DFT results

When Zr2Au2Ga3 (space group Cmcm) is calculated with r2SCAN meta-GGA, the mean atoms-in-molecules (AIM) charge on Zr is 1.39 e, the mean atoms-in-molecules (AIM) charge on Au is -0.82 e and the mean atoms-in-molecules (AIM) charge on Ga is -0.38 e.
We ran r²SCAN+rVV10 on AsPSe3 (space group Ima2) and found that its mean atoms-in-molecules (AIM) charge on As is 0.58 e, its mean atoms-in-molecules (AIM) charge on P is 0.37 e and its mean atoms-in-molecules (AIM) charge on Se is -0.32 e.
We ran r2SCAN meta-GGA on Co2NiPt9 (space group P4/mmm) and found that its mean atoms-in-molecules (AIM) charge on Co is 0.79 e, its mean atoms-in-molecules (AIM) charge on Ni is 0.53 e and its mean atoms-in-molecules (AIM) charge on Pt is -0.23 e.
We ran r2SCAN meta-GGA on Lu2NiSn6 (space group Cmmm) and found that its mean atoms-in-molecules (AIM) charge on Lu is 1.49 e, its mean atoms-in-molecules (AIM) charge on Ni is -0.53 e and its mean atoms-in-molecules (AIM) charge on Sn is -0.41 e.
We ran r²SCAN+rVV10 on AgGaTe3 (space group C2/c) and found that its mean atoms-in-molecules (AIM) charge on Ag is 0.15 e, its mean atoms-in-molecules (AIM) charge on Ga is 0.66 e and its mean atoms-in-molecules (AIM) charge on Te is -0.27 e.
We ran r2SCAN meta-GGA on Y2Ga3Sn3 (space group Pmmm) and found that its mean atoms-in-molecules (AIM) charge on Y is 1.55 e, its mean atoms-in-molecules (AIM) charge on Ga is -0.48 e and its mean atoms-in-molecules (AIM) charge on Sn is -0.55 e.
We ran r2SCAN meta-GGA on VWMoRu (space group F-43m) and found that its mean atoms-in-molecules (AIM) charge on V is 1.03 e, its mean atoms-in-molecules (AIM) charge on W is 0.20 e, its mean atoms-in-molecules (AIM) charge on Mo is -0.15 e and its mean atoms-in-molecules (AIM) charge on Ru is -1.08 e.
When Na2Pt3Ga (space group R-3m) is calculated with r2SCAN meta-GGA, the mean atoms-in-molecules (AIM) charge on Na is 0.82 e, the mean atoms-in-molecules (AIM) charge on Pt is -0.74 e and the mean atoms-in-molecules (AIM) charge on Ga is 0.59 e.
We ran r²SCAN+rVV10 on RbKPaCl6 (space group P-31c) and found that its mean atoms-in-molecules (AIM) charge on Rb is 0.89 e, its mean atoms-in-molecules (AIM) charge on K is 0.87 e, its mean atoms-in-molecules (AIM) charge on Pa is 2.50 e and its mean atoms-in-molecules (AIM) charge on Cl is -0.71 e.
When Cs2NaCoF6 (space group C2/m) is calculated with r²SCAN+U, the mean atoms-in-molecules (AIM) charge on Cs is 0.92 e, the mean atoms-in-molecules (AIM) charge on Na is 0.90 e, the mean atoms-in-molecules (AIM) charge on Co is 1.97 e and the mean atoms-in-molecules (AIM) charge on F is -0.79 e.
We ran r²SCAN+rVV10 on KMgInCl6 (space group P-31c) and found that its mean atoms-in-molecules (AIM) charge on K is 0.88 e, its mean atoms-in-molecules (AIM) charge on Mg is 1.74 e, its mean atoms-in-molecules (AIM) charge on In is 1.76 e and its mean atoms-in-molecules (AIM) charge on Cl is -0.73 e.
When HfZr2Cu3Al3 (space group Amm2) is calculated with r2SCAN meta-GGA, the mean atoms-in-molecules (AIM) charge on Hf is 1.45 e, the mean atoms-in-molecules (AIM) charge on Zr is 1.45 e, the mean atoms-in-molecules (AIM) charge on Cu is -2.29 e and the mean atoms-in-molecules (AIM) charge on Al is 0.84 e.
We ran r2SCAN meta-GGA on Ba(NO2)2·H2O (space group P6_5) and found that its mean atoms-in-molecules (AIM) charge on Ba is 1.71 e, its mean atoms-in-molecules (AIM) charge on N is 0.48 e, its mean atoms-in-molecules (AIM) charge on H is 0.62 e and its mean atoms-in-molecules (AIM) charge on O is -0.78 e.
When Sb2O3 (space group P212121) is calculated with r2SCAN meta-GGA, the mean atoms-in-molecules (AIM) charge on Sb is 1.96 e and the mean atoms-in-molecules (AIM) charge on O is -1.30 e.
When Sr2PbGe2 (space group Cmmm) is calculated with r2SCAN meta-GGA, the mean atoms-in-molecules (AIM) charge on Sr is 1.35 e, the mean atoms-in-molecules (AIM) charge on Pb is -0.85 e and the mean atoms-in-molecules (AIM) charge on Ge is -0.92 e.
When Zn2GaV3O11 (space group P-1) is calculated with r2SCAN meta-GGA, the mean atoms-in-molecules (AIM) charge on Zn is 1.44 e, the mean atoms-in-molecules (AIM) charge on Ga is 2.06 e, the mean atoms-in-molecules (AIM) charge on V is 2.30 e and the mean atoms-in-molecules (AIM) charge on O is -1.08 e.
When Na2NiRhF8 (space group Cmmm) is calculated with r²SCAN+U, the mean atoms-in-molecules (AIM) charge on Na is 0.91 e, the mean atoms-in-molecules (AIM) charge on Ni is 1.51 e, the mean atoms-in-molecules (AIM) charge on Rh is 2.03 e and the mean atoms-in-molecules (AIM) charge on F is -0.67 e.
We ran r²SCAN+rVV10 on K8As2Te (space group Immm) and found that its mean atoms-in-molecules (AIM) charge on K is 0.71 e, its mean atoms-in-molecules (AIM) charge on As is -2.07 e and its mean atoms-in-molecules (AIM) charge on Te is -1.57 e.
When Y6SiAs2S3 (space group C2/m) is calculated with r2SCAN meta-GGA, the mean atoms-in-molecules (AIM) charge on Y is 1.78 e, the mean atoms-in-molecules (AIM) charge on Si is -2.13 e, the mean atoms-in-molecules (AIM) charge on As is -1.91 e and the mean atoms-in-molecules (AIM) charge on S is -1.58 e.
We ran r²SCAN+rVV10 on SrHfTe3 (space group C2) and found that its mean atoms-in-molecules (AIM) charge on Sr is 1.47 e, its mean atoms-in-molecules (AIM) charge on Hf is 1.89 e and its mean atoms-in-molecules (AIM) charge on Te is -1.12 e.
We ran r2SCAN meta-GGA on 211 MAX phase Ta2AlC and found that its mean atoms-in-molecules (AIM) charge on Ta is 1.03 e, its mean atoms-in-molecules (AIM) charge on Al is -0.09 e and its mean atoms-in-molecules (AIM) charge on C is -1.97 e.
We ran r²SCAN+rVV10 on C9H7NO4Zn (space group C2/c) and found that its mean atoms-in-molecules (AIM) charge on N is -1.33 e, its mean atoms-in-molecules (AIM) charge on H is 0.06 e, its mean atoms-in-molecules (AIM) charge on Zn is 1.39 e, its mean atoms-in-molecules (AIM) charge on C is 0.50 e and its mean atoms-in-molecules (AIM) charge on O is -1.26 e.
When Sc2Zr2N3 (space group C2/m) is calculated with r2SCAN meta-GGA, the mean atoms-in-molecules (AIM) charge on Sc is 1.67 e, the mean atoms-in-molecules (AIM) charge on Zr is 1.28 e and the mean atoms-in-molecules (AIM) charge on N is -1.97 e.
When Eu5Pt2 (space group C2/c) is calculated with r2SCAN meta-GGA, the mean atoms-in-molecules (AIM) charge on Eu is 0.89 e and the mean atoms-in-molecules (AIM) charge on Pt is -2.22 e.